DFT results

Task: estimate the LDA result for a 2D sheet of Ga2TeSe (remark: doubtful).
Answer: electron affinity (EA) 4.31 eV